First-principles data

Formula & Case & Theory & Remark & seg. energy w.r.t. mid-slab (favorable if negative) [eV per Gd] \\
\hline
free-standing ZrO$_2$ slab (parent phase: monoclinic P21/c, orientation: (001), cation layers: 6) & 2×1 cell, bare, doped with 2 Gd for Zr and 1 O vacancy per 54 Å² cell, dopants in the outermost cation layer & r2SCAN+rVV10 & this method missed its lab check; includes the doped film's leaving its phase with the dopants in the middle & -0.257 \\
a free-standing (-111) film of 6 cation layers cut from monoclinic (P21/c) Hf0.5Zr0.5O2 & Hf and Zr in alternate planes, with 2 H2O taken up on each face, doped with 2 Gd for Hf and 1 O vacancy per 44 Å² cell, dopants in the outermost cation layer at the face with the higher vacuum level before doping & r2SCAN+rVV10 & this method missed its lab check & -0.953 \\